PBEsol predicts that θ-tantalum(III) nitride (P6̄m2) (r2SCAN-relaxed structure) (remark: its Fermi surface is small, so slight doping could change this greatly) has a product of bulk resistivity and electron mean free path for current along a, with constant mean free path of 156 ×10⁻¹⁶ Ω m², a ρ₀λ product along c (constant mean free path approximation) of 272 ×10⁻¹⁶ Ω m² and a ratio λ/⟨σ⟩ of mean free path to direction-averaged conductivity (constant λ) of 182 ×10⁻¹⁶ Ω m².